DFT (PBEsol) gives Ti-site Mn in TiSi2 in #153 (on 1 of 9 sublattice sites) a density of states within about 0.4 eV of the Fermi level of 0.391 states/eV per atom.